First-principles data

PBEsol+SOC predicts that MgLaAg2Al (space group I-4m2) (on the lattice of MgLaCu2Al) has a mean density of states in a window of roughly ±0.2 eV centred on EF of 0.794 states/eV per atom.
LDA gives trigonal MoZrGeS₆ (space group P3m1, #156) a mean density of states in a window of roughly ±0.2 eV centred on EF of 0.218 states/eV per atom.
SCAN predicts that HfRh2Zn (space group Fm-3m) (on the lattice of HfAu2Zn) has a mean density of states in a window of roughly ±0.2 eV centred on EF of 0.259 states/eV per atom and an average vF of 4.121 10⁵ m/s.
r2SCAN gives tetragonal Al₄CuIr (space group I422, #97) a mean density of states in a window of roughly ±0.2 eV centred on EF of 0.329 states/eV per atom, a ħω_p (directional average) of 5.767 eV, a Drude plasma frequency for light polarized in the basal plane of 6.129 eV, an intraband plasma energy for polarisation parallel to the c axis of 4.965 eV, a (ρλ)_avg over directions of 12.02 10⁻¹⁶ Ω m² and a resistivity–mean free path product in the basal plane of 10.64 10⁻¹⁶ Ω m².
PBEsol predicts that hexagonal AuSrSb (space group P6̄m2, #187) (ε_[112̄0] = -0.8%, uniaxial) has a mean density of states in a window of roughly ±0.2 eV centred on EF of 0.210 states/eV per atom, a strain energy per atom of 0.628 meV/atom and a uniaxial stress (tension positive) of -0.779 GPa.
r2SCAN gives rhombohedral W₃Ti₂ (space group R3̄m, #166) ((0001) in-plane biaxial strain of +2%) a mean density of states in a window of roughly ±0.2 eV centred on EF of 1.121 states/eV per atom, a strain energy per atom of 11.92 meV/atom and an average of the two in-plane principal stresses (tension taken as positive) of 5.724 GPa.
LDA predicts that hexagonal Ga₂PtRhTi₂ (space group P6̄m2, #187) (+2.4% biaxial (0001) strain at constant perpendicular cell length) has a mean density of states in a window of roughly ±0.2 eV centred on EF of 0.590 states/eV per atom.
HSE12s+SOC gives MgVSn (space group P4/nmm) (at 4 GPa) a mean density of states in a window of roughly ±0.2 eV centred on EF of 0.383 states/eV per atom.
r2SCAN+SOC predicts that monoclinic PbZnAsSb (space group Cc, #9) (using the ZnSnAsSb cell parameters) has a mean density of states in a window of roughly ±0.2 eV centred on EF of 0.056 states/eV per atom.
r2SCAN predicts that hexagonal PdIr (space group P6̄m2, #187) has a mean density of states in a window of roughly ±0.2 eV centred on EF of 1.652 states/eV per atom, an average vF of 2.962 10⁵ m/s, a ħω_p (directional average) of 6.647 eV, a Drude plasma frequency for light polarized in the basal plane of 6.586 eV, an intraband plasma energy for polarisation parallel to the c axis of 6.767 eV and a (ρλ)_avg over directions of 5.086 10⁻¹⁶ Ω m².
r2SCAN+rVV10+SOC predicts that hexagonal GaPt₂Al₄Si (space group P6̄m2, #187) has a mean density of states in a window of roughly ±0.2 eV centred on EF of 0.252 states/eV per atom.
AM05 gives tetragonal Au₅ZrSb (space group P4/mmm, #123) a mean density of states in a window of roughly ±0.2 eV centred on EF of 0.531 states/eV per atom.
LDA predicts that trigonal Al₄Cu₂AgIr (space group P3m1, #156) has a mean density of states in a window of roughly ±0.2 eV centred on EF of 0.234 states/eV per atom.
LDA gives CsCl-type ruthenium monosilicide (uniaxial ε_[111] = -3.6%, ε⊥ = 0) a mean density of states in a window of roughly ±0.2 eV centred on EF of 0.097 states/eV per atom.
PBEsol gives orthorhombic AuPtIrTi (space group Pmmm, #47) a mean density of states in a window of roughly ±0.2 eV centred on EF of 0.398 states/eV per atom, an average vF of 2.854 10⁵ m/s, a Voigt–Reuss–Hill shear modulus of 120.2 GPa, an E_VRH of 311.7 GPa, a ν_VRH of 0.297 and a polycrystalline P-wave velocity of 4.881 km/s.
r2SCAN predicts that hexagonal Ag₅Sr (space group P6/mmm, #191) ((112̄0) in-plane biaxial strain of +3%) has a mean density of states in a window of roughly ±0.2 eV centred on EF of 0.371 states/eV per atom and an average of the two in-plane principal stresses (tension taken as positive) of 2.898 GPa.